Task: estimate the HSE06 result for orthorhombic cesium titanium selenide (Cs2TiSe3) (space group Cmcm) (-2% (010) biaxial strain).
Answer: volume 34.7 A^3/atom